Crystal, System, Theory, Remark, Hirshfeld magnetic moment of Sr [μ_B], Total spin magnetic moment [μ_B]
one Sr atom on free-standing pristine monolayer 1H-WS2, where it lands, r2SCAN+rVV10, the spin state depends on the k-mesh, 0.68, 2